TiCo (R-3m) | MEAM (force field) | average volume per atom: 13.2 Å³ per atom